First-principles data

When K1 O6 Sc2 Ta1 (P4mm) is calculated with RPBE, the electron band mass is 3.24 m₀.
We ran PW91 on wurtzite SnC (P63mc) (+0.75% biaxial strain parallel to (0001)) and found that its electron band mass is 0.07 m₀.
We ran PBE+D3(BJ) on Mo3 Se8 W1 (Imm2) (+3.6% biaxial strain in (010), no Poisson relaxation) and found that its electron band mass is 0.69 m₀.
We ran DFT (LDA) on Mo1 S1 Se1 (P-6m2) (+1.5% biaxial strain in (0001), no Poisson relaxation) and found that its electron band mass is 0.74 m₀.
We ran DFT-PBEsol on HfZrTi2O8 (P2) and found that its electron band mass is 2.21 m₀.
We ran MS2 on GaAlN2 (P3m1) (+2% uniaxial strain along [0001]) and found that its electron band mass is 0.22 m₀.
We ran DFT-PBEsol on Hf1 O6 Pb1 Sc2 (R-3) (at a pressure of 3 GPa) and found that its electron band mass is 0.79 m₀.
When Ge3 N8 Si3 (Cc) is calculated with r²SCAN+D3(BJ), the electron band mass is 0.39 m₀.
We ran SCAN on Al1 B1 N2 (R3m) and found that its electron band mass is 0.42 m₀.
We ran DFT-PBE on Li2 Nb1 O6 Ta1 (Amm2) (remark: doubtful) and found that its electron band mass is 2.68 m₀.
When Ca2ZnH6 (I4/mmm) is calculated with DFT-PBEsol, the electron band mass is 0.45 m₀.
When karrooite (MgTi2O5) (at a pressure of 5 GPa) is calculated with DFT-PBEsol (remark: doubtful), the electron band mass is 1.71 m₀.
We ran DFT-PBEsol on Cd1 S2 Zn1 (P3m1) and found that its electron band mass is 0.13 m₀.
When Br1 Cl1 K2 O6 (R3m) (+3.6% [1-100] uniaxial strain, lateral dimensions fixed) is calculated with DFT-PBEsol, the electron band mass is 1.05 m₀.
We ran DFT (r2SCAN) on Au1 Li1 O1 (Fddd) and found that its electron band mass is 1.25 m₀.
We ran DFT-PBE on a sheet of LaYGeI2 and found that its electron band mass is 0.25 m₀.
When O2 S1 Se1 Sr2 (Cc) (+3% biaxial strain parallel to (001)) is calculated with DFT-PBEsol, the electron band mass is 0.78 m₀.
When Cl1 H1 Li2 (P4/mbm) is calculated with DFT (r2SCAN), the electron band mass is 0.48 m₀.
When W3MoSe8 (P-6m2) (+0.5% biaxial strain in the (0001) plane) is calculated with PBE+D3(BJ), the electron band mass is 0.51 m₀.
When a two-dimensional crystal of Bi1 Sb1 Se1 Te2 is calculated with DFT-PBEsol, the electron band mass is 0.09 m₀.
We ran DFT-PBEsol on Ga1 In1 N2 (P3m1) and found that its electron band mass is 0.05 m₀.
When Al2 La1 Lu1 O6 (I-42m) (+2% biaxial strain parallel to (001)) is calculated with DFT-PBE, the electron band mass is 0.80 m₀.
We ran PBEsol+D3 on Mg1 Se3 Zn2 (P3m1) and found that its electron band mass is 0.11 m₀.
When WMoO6 (P4cc) (-1.5% biaxial strain in the (001) plane) is calculated with DFT (r2SCAN) (remark: doubtful), the electron band mass is 0.30 m₀.
When In1 N2 Sc1 (P3m1) (at a pressure of 5 GPa) is calculated with DFT-PBEsol, the electron band mass is 0.21 m₀.
We ran DFT-PBE on a sheet of Ge2PBr (+2.4% uniaxial strain along a shortest lattice vector, other dimensions held) and found that its electron band mass is 0.18 m₀.
When Al1 Cu2 In1 O4 (P2/m) is calculated with DFT-PBE, the electron band mass is 0.58 m₀.
When O8 Si1 Ti1 Zr2 (Cmmm) (uniaxially strained by -1% along [100]) is calculated with DFT-PBEsol, the electron band mass is 1.47 m₀.
When Ga1 In3 Te4 (P3m1) (-3% biaxial strain parallel to (0001)) is calculated with PBE+D3(BJ), the electron band mass is 0.31 m₀.
We ran DFT (r2SCAN) on Hf1 O6 Pb2 Zr1 (P4/mmm) (remark: doubtful) and found that its electron band mass is 0.29 m₀.
When a two-dimensional crystal of Ge2 Se1 Te1 (biaxial strain ε∥ = +6%) is calculated with r²SCAN+rVV10, the electron band mass is 0.29 m₀.
When Al1 O3 Y1 (R32) is calculated with WC, the electron band mass is 0.49 m₀.